Simulation summary

- H-passivated Si(001)-(2×1), reaction SiHCl(g) + H* → SiH2Cl* (insertion in a surface bond) at a surface Si atom, 2.36 nm² cell: transition-state theory on RPBE//r2SCAN+rVV10 (remark: not checked against measurements) log10 of the rate of crossing the barrier in s⁻¹ (from the gas at 1 Torr, per free site, 400 °C) 1.9, log10 of the rate of crossing the barrier in s⁻¹ (from the gas at 1 Torr, per free site, 600 °C) 1.9, log10 of the rate of crossing the barrier in s⁻¹ (from the gas at 1 Torr, per free site, 800 °C) 1.9, log10 of the rate of crossing the barrier in s⁻¹ (from the gas at 1 Torr, per free site, 1000 °C) 2.0
- hydroxylated (101) surface of α-cristobalite SiO₂, 4.9 OH nm⁻², all single silanols, reaction O-Hf(C5H5)(NMe2)2* + NH2 → O-Hf(C5H5)(NMe2)(NMeCH2)* + NH3 (hydrogen abstraction by a radical; following O-H* + HfCp(NMe2)3 → O-Hf(C5H5)(NMe2)2* + HNMe2; the grafted Hf is bonded to one O of the surface), 1.63 nm² cell: transition-state theory on r2SCAN+rVV10 (remark: not checked against measurements; depends on whether the radical takes a hydrogen bond) log10 of the rate of crossing the barrier in s⁻¹ (from the gas at 1 Torr, per free site, 100 °C) 5.0, log10 of the rate of crossing the barrier in s⁻¹ (from the gas at 1 Torr, per free site, 200 °C) 4.6, log10 of the rate of crossing the barrier in s⁻¹ (from the gas at 1 Torr, per free site, 300 °C) 4.4, log10 of the rate of crossing the barrier in s⁻¹ (from the gas at 1 Torr, per free site, 400 °C) 4.2
- Si₀.₅Ge₀.₅(100)-(2×1) with one Cl per dimer atom, etch step (*Si)2GeCl2 + Cl2(g) → (*Si)GeCl3 + *SiCl (Cl2 breaking the Ge-Si back bond; once the site has reacted with 1 Cl2), at a site where one Ge atom starts bonded to Cl at 2.14, Cl at 2.24, Si at 2.37, Si at 2.46 Å, 1.22 nm² cell: transition-state theory on HSE06-D3(BJ)//r2SCAN+rVV10 with a CCSD(T) cluster correction (remark: r2SCAN+rVV10 missed its lab check on barriers; a lower path may exist; includes the strain of a crowded layer; one random arrangement of the alloy) log10 of the rate of crossing the barrier in s⁻¹ (from the gas at 1 Torr, per free site, 25 °C) -10.7, log10 of the rate of crossing the barrier in s⁻¹ (from the gas at 1 Torr, per free site, 250 °C) -5.1, log10 of the rate of crossing the barrier in s⁻¹ (from the gas at 1 Torr, per free site, 600 °C) -2.1, log10 of the rate constant of crossing the barrier in s⁻¹ (from the adsorbed state, 25 °C) -4.2, log10 of the rate constant of crossing the barrier in s⁻¹ (from the adsorbed state, 250 °C) 2.5